(110)-oriented CuPdSc$_2$ surface in P4/mmm, #123, 6.9 Å film by r2SCAN+SOC → γ$_{surf}$ 1.38 J/m²
(10-10)-oriented Ga$_4$In$_2$As$_3$Sb$_3$ surface in P31m, #157, 12.7 Å film by PBEsol → γ$_{surf}$ 0.48 J/m²
Ba2YTaO6 in I4/m, (100) surface, 11.8 Å film by r2SCAN → γ$_{surf}$ 1.24 J/m²
(100)-oriented AlPt$_2$Sc$_3$ surface in Immm, #71, 5.3 Å film by HSE06 (remark: doubtful: it includes the strain energy of another functional's geometry) → γ$_{surf}$ 1.50 J/m²
(110)-oriented CoCs$_3$H$_6$ surface in Fm-3m, #225, 9.3 Å film by r2SCAN → γ$_{surf}$ 0.36 J/m²
(010)-oriented RuVO$_3$ surface in P-1, #2, 16.9 Å film by PBEsol (remark: doubtful) → γ$_{surf}$ 1.39 J/m²
(100)-oriented BiAuCaSe$_3$ surface in P2$_1$/m, #11, 15.1 Å film by PBEsol → γ$_{surf}$ 0.48 J/m²
(001)-oriented Ru$_6$WTi$_5$ surface in Immm, #71, 19.4 Å film by LDA (remark: doubtful: it includes the strain energy of another functional's geometry) → γ$_{surf}$ 2.85 J/m²
(110)-oriented In$_4$ZnCa$_5$ surface in P4/mmm, #123, 10.7 Å film by HSE06 (remark: doubtful: it includes the strain energy of another functional's geometry) → γ$_{surf}$ 0.65 J/m²
(110)-oriented SnNbTiHf surface in P4mm, #99, 7.4 Å film by r2SCAN → γ$_{surf}$ 1.61 J/m²
(110)-oriented InCu$_2$Hf surface in Fm-3m, #225, 4.5 Å film by PBEsol → γ$_{surf}$ 1.54 J/m²
(100)-oriented AuSc$_3$O$_6$ surface in P-1, #2, 6.4 Å film by MS-B86bl (remark: doubtful: it includes the strain energy of another functional's geometry) → γ$_{surf}$ 1.20 J/m²